First-principles data

Crystal	Symmetry	Functional	Result
Ga3Y10As3	P-62m	r2SCAN	formation energy per atom -1.0 eV/atom
Al5GaV6	Immm	r2SCAN	aluminum 3p occupation number per atom 2.4; aluminum 3p band centre (filled states only, Fermi level at zero) -3.91 eV
Ag2Ca	Cmcm	r2SCAN	reflectance at a wavelength of 450 nm 71 %; reflectance at a wavelength of 550 nm 76 %; reflectance at a wavelength of 633 nm 77 %; reflectance at a wavelength of 650 nm 77 %
AuMn4GeC2	P-6m2	r2SCAN	N_3d(EF) of Mn in states/(eV·Mn atom) 0.66; N_5d(EF) of Au in states/(eV·Au atom) 0.049; N_4s(EF) of Ge in states/(eV·Ge atom) 0.036; N_4p(EF) of Ge in states/(eV·Ge atom) 0.18; N_2p(EF) of C in states/(eV·C atom) 0.13